DFT-PBEsol run on MnCoPtAl (space group F-43m), +0.5% biaxial strain in the (110) plane finished: D(E) averaged from about 0.2 eV below to about 0.2 eV above EF = 0.234 states/eV per atom, Fermi velocity averaged over the Fermi surface = 6.946 10⁵ m/s, spin polarisation near the Fermi level = 84.85 %, largest single-site spin moment (m_max) = 3.366 Bohr magnetons, E_MCA (positive: easy axis, negative: easy plane) = -0.027 meV/atom, Ku = -0.328 MJ/m³